Computed values

Compound & Case & Method & Remark & Result \\
\hline
NH$_2$NH* → NH$_2$N* + H* on Ru(10$\bar{1}$5) & - & rev-vdW-DF2 & not checked against measurements & ΔE$_{rxn}$ (species adsorbed separately) -0.16 eV \\
amorphous SiO$_2$ with 4.1 OH per 100 Å² of surface & reaction WCl5 → WCl4* + Cl*, surface cell area 1.45 nm² & r2SCAN+rVV10 & not checked against measurements; one patch of a glass that a learned potential made; the slab has a lower form & ΔE, separated reactants → adsorbed products -1.25 eV \\
TiN(100) (clean surface) & reaction MoCl5 → MoCl4* + Cl* at a full inhibitor layer of acetylacetone (enol) (bound by Hacac → C5H7O2* + ½ H2; 3.4 per nm²), surface cell area 1.78 nm² & r2SCAN+rVV10 & - & reacting Mo-Cl distance at the transition state 2.77 Å; reacting Cl-Ti distance at the transition state 2.57 Å \\
second transition state in the aqueous cleavage of the Ge-H bond of GeH(SiH3)(OH)-H (a cluster model of SiGe) by HF2⁻ & 3 further explicit waters, etchant at 1 mol/L, associative path; at this point: Ge-H breaks and H transfer & B3LYP-D4/C-PCM & - & d(Ge–H) for the bond to the leaving group 1.949 Å; absolute value of the imaginary frequency 534 cm⁻¹ \\
amorphous HfO$_2$ with 6.7 OH per 100 Å² of surface & reaction O-H* + Hf(NMe2)4 → O-Hf(NMe2)3* + HNMe2 (Hf(NMe2)4 = tetrakis(dimethylamido)hafnium) at a full inhibitor layer of (dimethylamino)trimethylsilane (bound by SiMe3(NMe2) + H* → SiC3H9* + C2H7N; 2.5 per nm²), less one molecule per cell,, A = 1.19 nm², P = 10 Pa & transition-state theory on rev-vdW-DF2//r2SCAN+rVV10 & not checked against measurements; from a constrained structure, not a true saddle; one patch of a glass that a learned potential made; with estimated vibrations & log₁₀ of the net reaction rate per surface site (s⁻¹) at 150 °C, side reactions ignored 1.1; log₁₀ of the net reaction rate per surface site (s⁻¹) at 250 °C, side reactions ignored -0.2; log₁₀ of the net reaction rate per surface site (s⁻¹) at 350 °C, side reactions ignored -1.0 \\
reaction [Ru(NH$_3$)$_4$(H$_2$O)$_2$]²⁺ + NH$_3$ ⇌ [Ru(NH$_3$)$_5$(H$_2$O)]²⁺ + H$_2$O in aqueous solution & - & PBE0-D3(BJ)/SMD//B3LYP-D4 with 12 explicit outer waters & the same calculation in ωB97M-V/SMD missed its lab check; the method's mean absolute error on like measurements is 2.2 log units & log stability constant (log₁₀ K) at 25 °C 5.4 \\
N on O's site in amorphous In-Ga-Zn oxide (In:Ga:Zn = 2:3:1) & at an O site originally bonded to Ga at 1.85 Å, Ga at 2.02 Å, In at 2.09 Å, Fermi level at the conduction band minimum, against ½N2 and ½O2 & HSE & a learned potential made the glass; not checked against measurements, and a related check on crystals missed; a single hole may be bound too weakly; one site in one model & formation energy in charge state 0 4.58 eV \\
bare Cu(111) & full inhibitor layer of bis(dimethylamino)dimethylsilane (bound by SiMe2(NMe2)2 → SiC6H17N2* + ½ H2), 1.48 nm² cell, 2.0 molecules per nm² & rev-vdW-DF2//r2SCAN+rVV10 & r2SCAN+rVV10 missed its lab check on layers' densities and losses; the full layer is unfavourable at 200 °C and 100 Pa; this layer may not form & total reaction energy of the layer divided by its number of molecules 0.18 eV; reaction energy of re-inserting the least stable molecule into the layer 0.12 eV \\